formula; symmetry; system; method; remark; net magnetic moment of the defect with charge +1 [Bohr magnetons]
zinc-blende CdTe; F-43m; P on Te's site; HSE06; the host may rearrange around P_Te(+1); 0